Computed values

| Formula | Space group | Theory | Result |
|---|---|---|---|
| AlW4Se8 | F-43m | r2SCAN | W-site μ_spin magnitude (incl. SOC) 0.14 μB; net spin moment μ_S from a spin-orbit calculation 0.89 μB per formula unit |
| tetragonal barium cobalt tantalum oxide (Ba2CoTaO6) | I4/mmm, No. 139 | r2SCAN+U | Co-site μ_spin magnitude (incl. SOC) 2.98 μB |